Simulation summary

compound & space group & system & method & remark & ¹⁷⁷Hf isotropic hyperfine parameter a_iso [MHz] & ¹⁷⁷Hf anisotropic hyperfine parameter b (A∥ = a + 2b) [MHz] \\
\hline
monoclinic HfO2 & P21/c & Sr on Hf's site next to interstitial Cu, charge +2, spin 1/2, about C1 symmetry, nucleus: Hf with 7 O at 2.01 to 2.33 Å, 2.08 Å from the atom with the most spin & DD-PBE0 on HSE06 geometries & the isotropic part lacks core polarization & -26.1 & -0.78 \\